Crystal & Space group & Case & Functional & Valence band maximum below the vacuum level [eV] \\
\hline
TaMoReS₆ & - & ultrathin sheet & vdW-DF3-opt1 & 5.77 \\
CdZn4S2Se3 & Imm2 & (100) surface, 3.9 Å film & r2SCAN+D3(BJ)-ATM & 6.08 \\